{"formula": "Eu:ZrO₂ in the antipolar Pbca phase, 6.25 cation% Eu, with compensating V_O on 1.56% of O sites", "case": "stress-free, one quasi-random Zr30Eu2O63 cell", "xc": "r²SCAN+rVV10", "mean Bader net atomic charge on europium [e]": 2.20, "mean Bader net atomic charge on zirconium [e]": 2.69, "mean Bader net atomic charge on oxygen [e]": -1.35}